At the r2SCAN level, Au$_{8}$Ag$_{2}$Si [Imm2] shows an ε″ (interband, 0.5 eV) of 132, an ε″ (interband, 0.75 eV) of 90, an ε″ (interband, 1 eV) of 59, an ε″ (interband, 1.25 eV) of 38, an ε″ (interband, 1.5 eV) of 25 and an ε″ (interband, 2 eV) of 11.
At the r2SCAN level, Zn$_{5}$Pd$_{6}$Sb [Cmmm] shows an ε″ (interband, 3 eV) of 9.0 and an ε″ (interband, 5 eV) of 8.6.
At the r2SCAN level, Ti3PtAl2C [Fd-3m] shows an ε″ (interband, 0.5 eV) of 63, an ε″ (interband, 0.75 eV) of 56, an ε″ (interband, 1 eV) of 34, an ε″ (interband, 1.25 eV) of 21, an ε″ (interband, 1.5 eV) of 22 and an ε″ (interband, 2 eV) of 19.
At the r2SCAN level, Rh$_{5}$La [Imma] shows an ε″ (interband, 3 eV) of 15 and an ε″ (interband, 5 eV) of 7.9.
At the r2SCAN level, RhNb$_{4}$C$_{2}$ [Cmcm] shows an ε″ (interband, 0.5 eV) of 85, an ε″ (interband, 0.75 eV) of 67, an ε″ (interband, 1 eV) of 48, an ε″ (interband, 1.25 eV) of 37, an ε″ (interband, 1.5 eV) of 32 and an ε″ (interband, 2 eV) of 22.
According to r2SCAN, OsSi [Pm-3m] has an ε″ (interband, 3 eV) of 16 and an ε″ (interband, 5 eV) of 10.
According to r2SCAN, CrMo$_{2}$V [F$\bar{4}$3m] has an ε″ (interband, 3 eV) of 31 and an ε″ (interband, 5 eV) of 15.
At the r2SCAN level, Li2RhSi2 [R-3m] shows an ε″ (interband, 0.5 eV) of 11, an ε″ (interband, 0.75 eV) of 6.7, an ε″ (interband, 1 eV) of 6.1, an ε″ (interband, 1.25 eV) of 4.9, an ε″ (interband, 1.5 eV) of 6.0 and an ε″ (interband, 2 eV) of 13.